Computed values

At the vdW-DF level, SnCsH in P2<sub>1</sub>/m shows a directional harmonic mean hole mass ⟨1/m<sub>h</sub>*⟩⁻¹ of 1.471 m₀.